Simulation summary

When tetragonal Cu1 Eu1 P2 Rh1 (space group P4/nmm) is calculated with r²SCAN, the net magnetic moment is 0.0 μB per atom. When orthorhombic Ge1 Ni2 P1 Sr2 (space group Pnma) is calculated with r2SCAN+rVV10, the volume is 21 Å³ per atom. We ran r²SCAN on orthorhombic Fe1 Li1 O4 Ru1 (space group Imma) and found that its largest atomic moment is 3.51 μB, its magnetisation is 0.48 T and its lead of parallel spins over the best other order is 19 meV per magnetic atom. We ran r²SCAN on Sr2Ir2In (space group C2/c) and found that its net magnetic moment is 0.0 μB per atom. We ran GGA-PBE on trigonal Cu1 Rh2 (space group P-3m1) and found that its volume is 14 Å³ per atom. When PuPt3 (space group Pm-3m) is calculated with GGA-PBE, the formation energy is -0.7 eV per atom. Measurements on it find a formation enthalpy of -219 kJ/mol (298 K, Knudsen effusion mass spectrometry). We ran r²SCAN on hexagonal Co1 Dy3 Ga1 S7 (space group P6_3) and found that its density is 5.72 g/cm³ and its energy above competing phases is 28 meV/atom. We ran an independent-particle absorption spectrum (r2SCAN+U, shifted to HSE06's gap) on orthorhombic Fe1 Li2 O3 (space group Fdd2) (gap: HSE06, wavelength: 589, thickness: 500) and found that its theoretical height of the onset of absorption above the band gap is 0.15 eV, its refractive index at 589 nm is 3.16 and its birefringence at 589 nm is 0.269.